Computed values

crystal; symmetry; functional; result
C₁₁H₉ClN₂; No. 2; r2SCAN+rVV10; "average QTAIM atomic volume of C 10.1 Å^3; average QTAIM atomic volume of H 6.1 Å^3; average QTAIM atomic volume of N 14.6 Å^3; average QTAIM atomic volume of Cl 29.6 Å^3"
Nb₄C₂BiAs; No. 187; r2SCAN meta-GGA; "average QTAIM atomic volume of Nb 13.2 Å^3; average QTAIM atomic volume of C 12.2 Å^3; average QTAIM atomic volume of Bi 26.5 Å^3; average QTAIM atomic volume of As 20.5 Å^3"
ScRh₃Ge₂; No. 194; r2SCAN meta-GGA; "average QTAIM atomic volume of Sc 10.3 Å^3; average QTAIM atomic volume of Rh 17.3 Å^3; average QTAIM atomic volume of Ge 14.4 Å^3"
Sc₃PdCu₂In₃; No. 189; r2SCAN meta-GGA; "average QTAIM atomic volume of Sc 12.1 Å^3; average QTAIM atomic volume of Pd 21.3 Å^3; average QTAIM atomic volume of Cu 21.3 Å^3; average QTAIM atomic volume of In 23.1 Å^3"